## non-crystalline SiO2 bearing 4.1 surface OH groups per nm², reaction O-H* + O-Pd(hfac)* → (O)2Pd* + Hhfac (later ligand exchange; following O-H* + Pd(hfac)2 → O-Pd(hfac)* + Hhfac; the grafted Pd is bonded to one O and one OH of the surface), 1.45 nm² cell
r2SCAN+rVV10 results
remark: one patch of a glass that a learned potential made
highest occupied level of the slab (before the step, relative to vacuum): -6.66 eV
lowest unoccupied level of the slab (before the step, relative to vacuum): -3.94 eV
change in the cell's outward dipole (at the transition state, from the surface before the step): 0.32 e Å